Simulation summary

| compound | space group | system | method | density of electronic states g(E) within roughly 0.4 eV on either side of the Fermi level [states/eV per atom] |
|---|---|---|---|---|
| V6PtGa | Pm-3 | Zn substituting for Ga, 1 in 4 | GGA-PBEsol | 1.219 |
| Pt2Pd8Sn | P-1 | - | SOGGA11 | 1.188 |
| IrCoNi2Al4 | I4mm | Al_Ir^0, 32-atom cell | GGA-PBEsol | 0.484 |
| CaTi2O4 | Cmcm | - | MS-B86bl | 0.396 |
| BaZnGa | P-6m2 | neutral Zn interstitial, 24-atom cell | GGA-PBEsol | 0.766 |
| NbRu2Al | Fm-3m | V substituting for Nb, 1 in 8 | r²SCAN | 0.087 |
| Ba6Pt2Au | P-31m | Sr substituting for Ba, 1 in 18 | r²SCAN+SOC | 0.667 |
| W2C | Pbcn | P_C, 12.5% P | r²SCAN+rVV10+SOC | 0.487 |